Within hybrid DFT (HSE06), a film, in (100) orientation, of TiPd (thickness ≈ 11 Å) is found to have a work function Φ of 4.03 eV.
the CoNiCu₃ (112̄0) surface in R3m (7.4 Å thick film) was studied in AM05, where its work function Φ equals 4.17 eV.